DFT results

HSE06 predicts that ditungsten trinitride (space group Cm) has a bandgap calculated with spin–orbit coupling (SOC) of 0.00 eV.
r2SCAN predicts that Rh3PtSn4 (space group Pm) has a bandgap calculated with spin–orbit coupling (SOC) of 0.00 eV.